Simulation summary

Compound & Functional & Remark & ΔH$_{f}$ of the neutral defect from O$_{2}$ gas and α-S [eV] \\
\hline
O on S's site beside O on S's site across the layer in free-standing monolayer 2H-MoS2 & rev-vdW-DF2 & not checked against measurements & -2.85 \\